Computed values

Compound & Space group & System & Theory & Remark & Generalized coordinate change ΔQ, charge states +2/+1 [amu^½ Å] & ΔR$_{max}$ between charge states +2 and +1 [Å] \\
\hline
beta-Si3N4 & P63/m & P on Si's site next to P on Si's site, net spin 0 μB at charge +2 and 1 μB at charge +1 & DD-r2SCAN & one charge is never the lowest (negative U); the pair isn't bound at some charges & 2.45 & 0.34 \\